crystal, space group, theory, surface energy γ [J/m^2]
Bi6MoO12(10-10) surface, R-3, r²SCAN, 0.29